First-principles data

Crystal; Symmetry; Case; Theory; Remark; ε_trans (⊥ load, ⊥ [2-1-10]) at ε_axial = +1% [%]; ε_trans (⊥ load, ⊥ [2-1-10]) at ε_axial = +2.5% [%]; ε_trans (⊥ load, ⊥ [2-1-10]) at ε_axial = +5% [%]; ε_trans (⊥ load, ⊥ [2-1-10]) at ε_axial = +7.5% [%]; ε_trans (⊥ load, ⊥ [2-1-10]) at ε_axial = +10% [%]; ε_trans (⊥ load, ⊥ [2-1-10]) at ε_axial = +12.5% [%]
Ru; P63/mmc; ordered alloy with Ca on 1 of 16 Ru sites, neutral Ru15Ca cell of symmetry P-6m2, in tension along [0001], other stresses relaxed; r2SCAN; run without spin, though a magnetic state lies lower at the highest stress; -0.2; -0.6; -1.1; -1.5; -2.0; -2.4